| Formula | Symmetry | Method | Result | observed |
|---|---|---|---|---|
| Mn2IrPt | I4/mmm | PBE | E_f -0.34 eV/atom | - |
| NaAgBi2Te4 | P2/m | r2SCAN+rVV10 | mass density 7.22 g cm⁻³; E_hull (compound itself excluded from the hull) 21 meV/atom; cohesive energy 2.83 eV/atom | - |
| CrV2N3 | P-62m | PBE | average volume per atom 8.4 Å³/atom | - |
| RbMnCl4 | R-3 | HSE06 | E_f -1.54 eV/atom | - |
| Li3Rh4SiB2 | P4/mbm | PBE | average volume per atom 12.3 Å³/atom | - |
| Li7Mn2Sn4O14 | C2 | r2SCAN+U | mass density 5.07 g cm⁻³; E_hull (compound itself excluded from the hull) 55 meV/atom | - |
| barium gadolinium tantalum oxide | Fm-3m | r2SCAN | K_0 148 GPa | - |
| Sr2HfTiO6 | I4/m | PBE | net magnetic moment μ 0.00 μB per atom | - |
| CrVO4-type indium orthophosphate | - | HSE06 | calculated minimum direct band gap 4.76 eV; mass density 4.73 g cm⁻³ | density = 4.91 g/cm³ (orthorhombic, calculated from lattice parameters) |
| MgTiTe2 | P-3m1 | r2SCAN | average volume per atom 25.4 Å³/atom | - |
| Ca2(CN2)Te | C2/m | r2SCAN | average volume per atom 20.5 Å³/atom | - |
| PN3S2Cl2F2 | P1 | r2SCAN+D4 | mass density 2.15 g cm⁻³ | - |
| La3AlO | Pm-3m | PBE | mass density 5.96 g cm⁻³; E_hull (compound itself excluded from the hull) -18 meV/atom; cohesive energy 5.17 eV/atom; D(E_F) 0.54 per eV per atom | - |
| Na5Cu3Au2O10 | C2/m | r2SCAN+rVV10 | K_0 78 GPa | - |
| LuSI | Pmmn | r2SCANh | average volume per atom 34.2 Å³/atom | - |
| Cs7Bi5Sb6 | R-3m | r2SCAN+rVV10 | net magnetic moment μ 0.00 μB per atom | - |